At the r2SCAN+rVV10 level, PbAcN (C2/m) shows a formation energy per atom of -0.80 eV atom⁻¹.
According to r²SCAN, Ag3TaS4 (P-43m) has a formation energy per atom of -0.58 eV atom⁻¹.